When a Mg substitutional on Al in rhombohedral perovskite lanthanum aluminium oxide (net magnetization 2 μB (q = +1), 1 μB (q = 0)) is calculated with DFT-HSE06 (remark: from an extrapolated curve; such values missed their lab check), the Franck–Condon energy E$_{FC}$ in final charge state +1, from the ground-state geometry of initial charge state 0 is 0.91 eV and the Huang–Rhys factor in charge state +1, starting from the geometry of charge state 0 is 27. When the etch step (*O)3SiH + H2O(g) → (*O)2SiH(OH) + *OH (H2O breaking the Si-O back bond) on α-cristobalite SiO$_2$ (101) slab, Si-H coverage 4.9 nm⁻² (simulation box with 1.63 nm² in-plane area) is calculated with transition-state theory on r2SCAN+rVV10 (remark: this method missed its lab check on barriers), the base-10 logarithm of the reaction rate in s⁻¹ per unoccupied site, starting from the gaseous reactant at 1 Torr and 25 °C is -17.4, the base-10 logarithm of the reaction rate in s⁻¹ per unoccupied site, starting from the gaseous reactant at 1 Torr and 250 °C is -9.0, the base-10 logarithm of the reaction rate in s⁻¹ per unoccupied site, starting from the gaseous reactant at 1 Torr and 600 °C is -4.4, the common logarithm of the rate coefficient in s⁻¹ for crossing the barrier from the adsorbed state at 25 °C is -11.8 and the common logarithm of the rate coefficient in s⁻¹ for crossing the barrier from the adsorbed state at 250 °C is -1.9.